Simulation summary

PBE+D3(BJ) predicts that As2S3 (arsenious sulfide) in C2/m, No. 12 has a ρ of 3.989 g/cm3, an average nearest-neighbor distance ⟨dNN⟩ of 2.382 Å, a cell parameter a of 12.86 Å, a b-axis length of 3.576 Å, a c-axis length of 8.959 Å and a β angle of the conventional unit cell of 95.90 degrees. Experiment gives As2S3 (phase not stated) a density of 3.4 g/cm³ (298 K). PBE gives PdPtSbNa in P3m1 a ρ of 8.718 g/cm3, an average nearest-neighbor distance ⟨dNN⟩ of 2.730 Å, a cell parameter a of 4.215 Å, a c-axis length of 5.523 Å and an average nearest-neighbor distance at the 6-coordinate Na site of 2.811 Å. PBE gives AgF6TiTl2 in Fm-3m, No. 225 (+1% equibiaxial strain in (001)) a ρ of 5.996 g/cm3, an average nearest-neighbor distance ⟨dNN⟩ of 2.244 Å, a shortest F–X distance (X in the first shell) of 1.914 Å, a distance from F to its farthest first-shell neighbor of 1.916 Å and an out-of-plane strain ε⊥ for the (001) orientation of -0.846 %. PBE gives AgAs4CuLa2 in P-4m2, No. 115 a ρ of 7.073 g/cm3, an average nearest-neighbor distance ⟨dNN⟩ of 2.816 Å, a cell parameter a of 4.074 Å, a c-axis length of 10.60 Å and an avg. 1NN shell distance (As site) of 2.919 Å. PBEsol gives PbS4Sn3 in Pm-3m, No. 221 a ρ of 5.939 g/cm3, an average nearest-neighbor distance ⟨dNN⟩ of 2.891 Å, a cell parameter a of 5.783 Å and an average nearest-neighbor distance at the 6-coordinate S site of 2.891 Å. PBEsol predicts that Cu3HfNaSe4 in P-43m, No. 215 has a ρ of 5.698 g/cm3, an average nearest-neighbor distance ⟨dNN⟩ of 2.504 Å, a cell parameter a of 5.909 Å and an average nearest-neighbor distance at the 4-coordinate Na site of 2.658 Å. PBEsol predicts that CaO3Zn2 in C2, No. 5 has a ρ of 4.541 g/cm3, an average nearest-neighbor distance ⟨dNN⟩ of 2.011 Å, a cell parameter a of 10.53 Å, a b-axis length of 4.822 Å, a c-axis length of 6.651 Å and a β angle of the conventional unit cell of 108.6 degrees. PBEsol gives Cd6S4SeTe in P3m1, No. 156 a ρ of 5.231 g/cm3, an average nearest-neighbor distance ⟨dNN⟩ of 2.553 Å, a cell parameter a of 4.221 Å, a c-axis length of 20.77 Å and an average nearest-neighbor distance at the 4-coordinate Cd site of 2.593 Å. PBEsol predicts that MoO6Sr2Zn in Fm-3m, No. 225 has a ρ of 5.825 g/cm3, an average nearest-neighbor distance ⟨dNN⟩ of 2.096 Å, a cell parameter a of 7.901 Å and an average nearest-neighbor distance at the 6-coordinate Zn site of 2.047 Å. PBE predicts that CdO7Zn6 in Imm2, No. 44 has a ρ of 5.642 g/cm3, an average nearest-neighbor distance ⟨dNN⟩ of 2.017 Å, a cell parameter a of 3.312 Å, a b-axis length of 23.38 Å, a c-axis length of 4.687 Å and an average nearest-neighbor distance at the 4-coordinate Cd site of 2.213 Å. PBE predicts that Co2SiO4 (dicobalt silicate) in Fd-3m, No. 227 (+1.5% equibiaxial strain in (001)) has a ρ of 5.044 g/cm3, an average nearest-neighbor distance ⟨dNN⟩ of 1.785 Å, a shortest Si–X distance (X in the first shell) of 1.667 Å and a distance from Si to its farthest first-shell neighbor of 1.667 Å. Experiment gives unstrained Co2SiO4 (γ (spinel), Fd-3m) a density of 5.173 g/cm³ (296 K, X-ray diffraction). PBE predicts that tetragonal lead(II) titanate has a ρ of 7.163 g/cm3, an average nearest-neighbor distance ⟨dNN⟩ of 1.993 Å, a cell parameter a of 3.842 Å, a c-axis length of 4.760 Å and an average nearest-neighbor distance at the 12-coordinate Pb site of 2.930 Å. Experimentally, it has a density of 7.82 g/cm³ (macedonite, tetragonal, natural mineral) and a = 3.902, c = 4.143 Å (tetragonal perovskite). PBEsol predicts that SiTa in Cmmm, No. 65 has a ρ of 11.27 g/cm3, an average nearest-neighbor distance ⟨dNN⟩ of 2.578 Å, a cell parameter a of 3.535 Å, a b-axis length of 4.641 Å, a c-axis length of 3.754 Å and an average nearest-neighbor distance at the 12-coordinate Ta site of 2.827 Å. PBE predicts that GeSi in Fm-3m, No. 225 has a ρ of 4.639 g/cm3, an average nearest-neighbor distance ⟨dNN⟩ of 2.622 Å, a cell parameter a of 5.244 Å and an average nearest-neighbor distance at the 13-coordinate Si site of 3.207 Å. PBE predicts that AlGa2N3 in P3m1, No. 156 has a ρ of 5.064 g/cm3, an average nearest-neighbor distance ⟨dNN⟩ of 1.934 Å, a cell parameter a of 3.182 Å, a c-axis length of 7.795 Å and an average nearest-neighbor distance at the 4-coordinate Al site of 1.923 Å. PBE gives rock-salt scandium(III) nitride (uniaxially strained by +3% along [001]) a ρ of 4.205 g/cm3, an average nearest-neighbor distance ⟨dNN⟩ of 2.240 Å, a shortest Sc–X distance (X in the first shell) of 2.240 Å, a distance from Sc to its farthest first-shell neighbor of 2.321 Å and an avg. transverse strain εT of -0.590 %. When unstrained ScN (Fm-3m) is measured, the density is 4.298 g/cm³ (X-ray). LDA predicts that O6Si2Ti in C222, No. 21 (P2 ordering, 33% unlike pairs) has a ρ of 2.413 g/cm3, an average nearest-neighbor distance ⟨dNN⟩ of 1.652 Å, a cell parameter a of 5.218 Å, a b-axis length of 9.017 Å and a c-axis length of 11.70 Å. PBEsol gives MgSe2Zn in Imma, No. 74 a ρ of 5.328 g/cm3, an average nearest-neighbor distance ⟨dNN⟩ of 2.655 Å, a cell parameter a of 7.582 Å, a b-axis length of 10.73 Å and a c-axis length of 7.588 Å. PBE+D3(BJ) predicts that Bi2HgO6Ti in P4mm, No. 99 has a ρ of 8.294 g/cm3, an average nearest-neighbor distance ⟨dNN⟩ of 2.006 Å, a cell parameter a of 5.343 Å, a c-axis length of 5.347 Å and an average nearest-neighbor distance at the 5-coordinate Hg site of 2.319 Å. PBEsol gives LiSrP in P-62m a ρ of 3.201 g/cm3, an average nearest-neighbor distance ⟨dNN⟩ of 2.864 Å, a cell parameter a of 7.243 Å, a c-axis length of 4.300 Å and an average nearest-neighbor distance at the 15-coordinate Sr site of 3.367 Å. PBE+D3(BJ) gives S4TaW in Cm, No. 8 a ρ of 7.624 g/cm3, an average nearest-neighbor distance ⟨dNN⟩ of 2.423 Å, a cell parameter a of 11.98 Å, a b-axis length of 3.233 Å, a c-axis length of 5.616 Å and a β angle of the conventional unit cell of 99.03 degrees. rev-vdW-DF2 gives SbBAs2 in P3m1 a ρ of 5.202 g/cm3, an average nearest-neighbor distance ⟨dNN⟩ of 2.318 Å, a cell parameter a of 3.519 Å and an avg. 1NN shell distance (As site) of 2.292 Å. rev-vdW-DF2 predicts that GaN in P63/mmc has a ρ of 4.394 g/cm3, an average nearest-neighbor distance ⟨dNN⟩ of 1.849 Å, a cell parameter a of 3.203 Å, a c-axis length of 7.123 Å and an average nearest-neighbor distance at the 3-coordinate Ga site of 1.849 Å. When GaN (P63mc) is measured, the density is 6.1 g/cm³ (298 K). PBEsol predicts that N3Sc2Y in C2/m, No. 12 has a ρ of 5.008 g/cm3, an average nearest-neighbor distance ⟨dNN⟩ of 2.264 Å, a cell parameter a of 5.640 Å, a b-axis length of 9.772 Å, a c-axis length of 5.635 Å and a β angle of the conventional unit cell of 109.5 degrees. r2SCAN predicts that SiSn2GeO8 in Cmm2 has a ρ of 6.285 g/cm3, an average nearest-neighbor distance ⟨dNN⟩ of 1.870 Å, a cell parameter a of 6.393 Å, a b-axis length of 6.411 Å, a c-axis length of 6.010 Å and an average nearest-neighbor distance at the 6-coordinate Si site of 1.820 Å. PBE gives Al6CoNi2 in P-3m1, No. 164 a ρ of 4.095 g/cm3, an average nearest-neighbor distance ⟨dNN⟩ of 2.448 Å, a cell parameter a of 4.011 Å, a c-axis length of 9.843 Å and an avg. 1NN shell distance (Al site) of 2.580 Å. PBE predicts that IrLi2O6W in R-3, No. 148 has a ρ of 7.783 g/cm3, an average nearest-neighbor distance ⟨dNN⟩ of 1.951 Å, a cell parameter a of 5.157 Å, a c-axis length of 13.50 Å and an average nearest-neighbor distance at the 6-coordinate W site of 1.936 Å. PBEsol predicts that TiW2 in I4/mmm, No. 139 has a ρ of 14.73 g/cm3, an average nearest-neighbor distance ⟨dNN⟩ of 2.699 Å, a cell parameter a of 3.140 Å, a c-axis length of 9.500 Å and an average nearest-neighbor distance at the 8-coordinate Ti site of 2.757 Å. PBE gives BiLiSe2 in P4mm, No. 99 a ρ of 6.025 g/cm3, an average nearest-neighbor distance ⟨dNN⟩ of 2.693 Å, a cell parameter a of 4.134 Å, a c-axis length of 6.029 Å and an average nearest-neighbor distance at the 3-coordinate Bi site of 2.854 Å. PBEsol predicts that Co3Pd2 in I4/mmm, No. 139 (opposite spins on successive (110) layers) has a ρ of 10.70 g/cm3 and an average nearest-neighbor distance ⟨dNN⟩ of 2.488 Å. PBEsol predicts that AgAl3Cu2 in P4/mmm, No. 123 has a ρ of 6.192 g/cm3, an average nearest-neighbor distance ⟨dNN⟩ of 2.619 Å, a cell parameter a of 2.820 Å, a c-axis length of 10.65 Å and an average nearest-neighbor distance at the 14-coordinate Ag site of 2.961 Å. PBEsol gives Fe3Si (triiron silicide) in Pm-3m, No. 221 a ρ of 7.424 g/cm3, an average nearest-neighbor distance ⟨dNN⟩ of 2.492 Å, a cell parameter a of 3.524 Å and an average nearest-neighbor distance at the 12-coordinate Fe site of 2.492 Å. In experiments on Fe3Si (Fm-3m), the density is 7.24 g/cm³ (X-ray).